First-principles data

| Compound | Space group | Case | Functional | Remark | Result |
|---|---|---|---|---|---|
| monoclinic HfO2 | - | Rh_Hf, net spin 1 μB at charge -2 and 0 μB at charge -3, in a metastable form at charge -2 | DD-r2SCAN | - | ΔQ (-2/-3) 2.81 amu^½ Å; largest single-atom relaxation between charge states -2 and -3 0.21 Å |
| beta-Si3N4 | P6_3/m | Au_Si, net spin 0 μB at charge -1 and 1 μB at charge -2, in a metastable form at charge -2 | HSE06 | the spin is unsure | ΔQ (-1/-2) 1.58 amu^½ Å; largest single-atom relaxation between charge states -1 and -2 0.12 Å |